When the etch step (*O)3Zr(OH) + HCl(g) → (*O)3ZrCl + H2O(g) (HCl replacing OH; Zr in place of the reacting Si atom) on α-cristobalite SiO2(101) with 4.9 single silanols per nm² (1.63 nm² cell) is calculated with r2SCAN+rVV10 (remark: not checked against measurements), the reaction energy from separated reactants to separated products is -0.39 eV, the ΔE$_{rxn}$ from isolated reactants to adsorbed products (before desorption) is -1.01 eV and the desorption energy of the gas-phase product is 0.62 eV.

When the etch step *RuF5 + *F → RuF6(g) (the Ru is an adatom, and takes F from the terrace) on Ru(0001) with 1.0 F per nm² on its terrace (1.01 nm² cell) is calculated with RPBE//r2SCAN+rVV10 (remark: not checked against measurements), the energy of reaction forming the adsorbed product, lowest-energy structure found is 0.75 eV.